First-principles data

We ran r2SCAN meta-GGA on Rb2RuCl4Br2 [I4/mmm] and found that its cell volume per atom is 29.0 Å³ per atom.